{"compound": "InTe (indium(II) telluride)", "space_group": "P63/mmc", "system": "biaxial ε∥ = -1.2%, (0001) plane", "method": "PBEsol+D3(BJ)", "lowest zone-center optical phonon frequency (negative if imaginary) [cm^-1]": 26.44}
{"compound": "LiCaSb", "space_group": "P4/nmm", "system": "biaxial ε∥ = +2%, (001) plane", "method": "WC", "lowest zone-center optical phonon frequency (negative if imaginary) [cm^-1]": 79.86}
{"compound": "Na6CS", "space_group": "P-6m2", "method": "PET-MAD-S 1.6 (machine-learned potential)", "lowest zone-center optical phonon frequency (negative if imaginary) [cm^-1]": -115.5}
{"compound": "Mn2PdAu", "space_group": "Fm-3m", "method": "DFT (LDA)", "remark": "not the ground state", "lowest zone-center optical phonon frequency (negative if imaginary) [cm^-1]": 101.7}
{"compound": "beta-gallium monoselenide", "space_group": "P63/mmc", "system": "biaxial ε∥ = +0.8%, (0001) plane", "method": "PET-MAD-S 1.6+D3(BJ) (machine-learned potential)", "lowest zone-center optical phonon frequency (negative if imaginary) [cm^-1]": 18.73}
{"compound": "NaGaZr2O6", "space_group": "P4/mmm", "method": "MACE-MPA-0 (machine-learned potential)", "lowest zone-center optical phonon frequency (negative if imaginary) [cm^-1]": -197.1}
{"compound": "Ba2PbSnO6", "space_group": "Fm-3m", "method": "DFT-PBE", "lowest zone-center optical phonon frequency (negative if imaginary) [cm^-1]": -126.7}
{"compound": "MgGeO3 (magnesium metagermanate)", "space_group": "Cm", "method": "SevenNet-0 (machine-learned potential)", "lowest zone-center optical phonon frequency (negative if imaginary) [cm^-1]": 90.13}
{"compound": "InAl2GaO6", "space_group": "R3", "method": "DFT (r2SCAN)", "lowest zone-center optical phonon frequency (negative if imaginary) [cm^-1]": 166.2, "mean clamped-ion dielectric constant": 3.675, "isotropically averaged refractive index n(λ → ∞)": 1.917, "optical anisotropy Δn (ne − no)": -0.043}
{"compound": "KTaO3 (potassium metatantalate)", "space_group": "Pm-3m", "system": "biaxial ε∥ = +2%, (001) plane", "method": "DFT-PBE", "lowest zone-center optical phonon frequency (negative if imaginary) [cm^-1]": -211.8}
{"compound": "Mg3PAs", "space_group": "Pmm2", "system": "biaxial ε∥ = +1%, (001) plane", "method": "DFT-PBEsol", "lowest zone-center optical phonon frequency (negative if imaginary) [cm^-1]": 104.4}
{"compound": "Pd3Ni3Sn2", "space_group": "Pmm2", "method": "SevenNet-l3i5 (machine-learned potential)", "lowest zone-center optical phonon frequency (negative if imaginary) [cm^-1]": 86.55}
{"compound": "In2GaSbAs4", "space_group": "I-4", "method": "PET-OMAD-S (machine-learned potential)", "lowest zone-center optical phonon frequency (negative if imaginary) [cm^-1]": 33.22}
{"compound": "CdHgS2", "space_group": "P-4m2", "system": "biaxial ε∥ = -0.75%, (001) plane", "method": "MACE-MPA-0 (machine-learned potential)", "lowest zone-center optical phonon frequency (negative if imaginary) [cm^-1]": 32.21}
{"compound": "tetragonal perovskite potassium metaniobate", "method": "DFT-PBE", "lowest zone-center optical phonon frequency (negative if imaginary) [cm^-1]": -122.5}
{"compound": "CoAl (cobalt monoaluminide)", "space_group": "P213", "method": "DFT-PBE", "lowest zone-center optical phonon frequency (negative if imaginary) [cm^-1]": 137.7}
{"compound": "MoOS", "space_group": "P4/nmm", "method": "DFT-PBEsol", "lowest zone-center optical phonon frequency (negative if imaginary) [cm^-1]": 103.3}
{"compound": "ThPd2Si2", "space_group": "I4/mmm", "system": "+1.6% biaxial strain in the (001) plane", "method": "DFT-PBEsol", "lowest zone-center optical phonon frequency (negative if imaginary) [cm^-1]": 97.29}
{"compound": "BCT-zinc monoxide", "method": "DFT (r2SCAN)", "lowest zone-center optical phonon frequency (negative if imaginary) [cm^-1]": 66.38}
{"compound": "CdZn4S5", "space_group": "R3m", "method": "PET-OMAD-S (machine-learned potential)", "lowest zone-center optical phonon frequency (negative if imaginary) [cm^-1]": 37.91}
{"compound": "ε-elemental iron", "method": "r²SCAN+rVV10", "lowest zone-center optical phonon frequency (negative if imaginary) [cm^-1]": 245.3}
{"compound": "NbMo2N3", "space_group": "P63/mmc", "method": "PET-MAD-S 1.6 (machine-learned potential)", "lowest zone-center optical phonon frequency (negative if imaginary) [cm^-1]": 89.00}
{"compound": "Ag2SiO3", "space_group": "Pmmn", "method": "DFT (r2SCAN)", "lowest zone-center optical phonon frequency (negative if imaginary) [cm^-1]": 40.08}
{"compound": "TaWN2", "space_group": "Pmm2", "system": "biaxial ε∥ = +1%, (010) plane", "method": "DFT-PBE", "lowest zone-center optical phonon frequency (negative if imaginary) [cm^-1]": 122.8}